## tilasite (MgCaAsO4F), P on the O site (3-fold site), 12.5% P-doped
HSE06 results
lattice constant a: 6.826 Å
cell parameter along the b axis: 9.122 Å
length of lattice vector c: 7.376 Å
⟨dNN⟩ at the dopant site: 2.198 Å
relative variation of the volume per atom: 8.833 %

## Ti2ZnO in Cmcm
MACE-MPA-0 (machine-learned potential) results
modulus of rigidity (Hill average): 71.84 GPa
Young's modulus (Voigt–Reuss–Hill average): 185.7 GPa
isotropic Poisson ratio (VRH): 0.292
longitudinal acoustic velocity (polycrystalline average): 6.481 km s⁻¹
isotropic aggregate VS: 3.510 km s⁻¹
Debye temperature from elastic constants: 501.0 K

## Pt2Ag3 in I4/mmm
EAM (force field) results
compression modulus: 150 GPa

## NiCoMo2 in No. 123, neutral Mo-site vacancy, 32-atom supercell, referenced to the pure elements
r2SCAN+rVV10 results
remark: doubtful: it includes the strain energy of another functional's geometry
E_f: 2.70 eV

## Ga3Tl6ZrHf2 in No. 69
PET-MAD-S 1.6 (machine-learned potential) results
modulus of rigidity (Hill average): 35.62 GPa
Young's modulus (Voigt–Reuss–Hill average): 92.21 GPa
largest normal-mode wavenumber at the simulation cell's Brillouin-zone center: 182.2 1/cm
energy of mixing ΔE_mix (reference states: ZrTl2Ga and HfTl2Ga, both in space group I4/mmm): 0.507 meV per atom
isotropic Poisson ratio (VRH): 0.294
longitudinal acoustic velocity (polycrystalline average): 3.184 km s⁻¹

## Cu4Ag5 in No. 12, Ni on the Ag site (site 2 of 3), 1-in-20 replacement
HSE06 results
electronic DOS in a window of about ±0.4 eV centered on the Fermi energy: 0.258 states/eV per atom

## Ti2NbGe2 in P4/mbm, neutral Ti vacancy, 40-atom cell
HSE06 results
electronic DOS in a window of about ±0.4 eV centered on the Fermi energy: 0.421 states/eV per atom

## VP2S6 in No. 146, two-dimensional crystal, 1 layer thick
PET-OMat-S+D3(BJ) (machine-learned potential) results
cleavage energy: 0.35 J/m²

## NbMg2Ca3O6 in No. 5
SevenNet-0 (machine-learned potential) results
modulus of rigidity (Hill average): 56.75 GPa
Young's modulus (Voigt–Reuss–Hill average): 146.8 GPa
largest normal-mode wavenumber at the simulation cell's Brillouin-zone center: 471.9 1/cm
energy of mixing ΔE_mix (reference states: Mg5NbO6 and Ca5NbO6, both in space group C2/m): 40.82 meV per atom
isotropic Poisson ratio (VRH): 0.294
longitudinal acoustic velocity (polycrystalline average): 6.881 km s⁻¹

## Ir4TiLa2Ge3 in No. 21, Cu on the Ir site (site 1 of 3), 1-in-12 replacement
r2SCAN results
electronic DOS in a window of about ±0.4 eV centered on the Fermi energy: 0.664 states/eV per atom

## Sn3HfS5Se3 in No. 8, Te on the Se site (site 2 of 3), 1-in-6 replacement
HSE06 results
calculated widest gap in the density of states around EF: 0.825 eV
calculated HOMO-LUMO gap: 0.825 eV

## Zr4N5 in No. 12
PET-MAD-S 1.6 (machine-learned potential) results
compression modulus: 206 GPa

## Zn5Se4Te in Cm, Fe substituting for Zn (next to 3 Se and 1 Te), 1 in 15
r2SCAN+rVV10 results
calculated widest gap in the density of states around EF: 0.861 eV
calculated HOMO-LUMO gap: 0.861 eV

## SnCdAg2TeS2Se in No. 8
LDA results
ΔHf: -0.28 eV atom⁻¹

## AlAg5 in No. 65
r2SCAN+D4 results
electronic DOS in a window of about ±0.2 eV centered on the Fermi energy: 0.282 states/eV per atom

## Ir5ZrP in No. 123, neutral Ir antisite on the Zr site, supercell of 28 atoms
TASK results
electronic DOS in a window of about ±0.4 eV centered on the Fermi energy: 0.557 states/eV per atom